MACE-MPA-0+D3(BJ) (machine-learned potential) gives MgAl2SnO6 [P-3m1, trigonal] (-2% biaxial strain in the (0001) plane) an energy relative to the unstrained structure of 10.54 meV per atom and a direction-averaged in-plane stress σip (positive for tension) of -8.006 GPa.